Simulation summary

r2SCAN+rVV10 run on CdZnTeSe [#160] finished: incompressibility = 53 GPa
r2SCAN+rVV10 run on Sc3Sb2Te [P63/mmc] finished: incompressibility = 72 GPa